DFT results

Pt2Ni2SiGe3 (Pm) by PET-OMat-S (machine-learned potential) -> G_VRH 50.82 GPa, E_VRH 135.7 GPa, Voigt-Reuss-Hill Poisson ratio ν_VRH 0.335, speed of sound (longitudinal, polycrystalline) 4.433 km s⁻¹, transverse sound velocity vt of the polycrystalline aggregate 2.206 km s⁻¹, ΘD (elastic) 299.0 K
Pm (Fm-3m) by MACE-MPA-0 (machine-learned potential) -> G_VRH 21.61 GPa, E_VRH 53.08 GPa, elastic constant C11 50.43 GPa, elastic constant C12 23.58 GPa, elastic constant C44 29.74 GPa, Voigt-Reuss-Hill Poisson ratio ν_VRH 0.228